First-principles data

Crystal	Space group	System	Functional	Result
W₃GeSi₅	Cm	-	PBE	density of states within about 0.2 eV of the Fermi level 0.113 states/eV per atom
BiAuH₄	Cmmm	under 6 GPa pressure	LDA (VWN)	density of states within about 0.2 eV of the Fermi level 0.201 states/eV per atom
V₂TaNbSi₄	Pmmm	-	PBE	density of states within about 0.2 eV of the Fermi level 0.587 states/eV per atom
NbSe2	-	sheet, +1.5% uniaxial strain in its plane, at right angles to a shortest lattice vector, other dimensions held	PBE	density of states within about 0.2 eV of the Fermi level 0.923 states/eV per atom; energy relative to the unstrained cell 1.971 meV/atom; uniaxial stress, positive in tension 1.281 N/m
Co₂Fe₂Mn	Fmmm	(001) biaxial strain, ε = +2.25%	PBE	density of states within about 0.2 eV of the Fermi level 1.133 states/eV per atom; spin polarisation near the Fermi level 8.00 %; largest spin moment on one atom 2.483 μB
NiPtIr₂Si₄	Pm	uniaxial strain ∥ [100]: +1.2%	PBE	density of states within about 0.2 eV of the Fermi level 0.265 states/eV per atom; energy relative to the unstrained cell 1.774 meV/atom; uniaxial stress, positive in tension 3.284 GPa
SnGe	R-3m	uniaxial strain ∥ [11-20]: +2.25%	PBE+rVV10L	density of states within about 0.2 eV of the Fermi level 0.066 states/eV per atom
Zn₂Co₃Fe₃C₂	P4mm	-	WC	density of states within about 0.2 eV of the Fermi level 0.721 states/eV per atom; spin polarisation near the Fermi level -67.01 %; largest spin moment on one atom 1.365 μB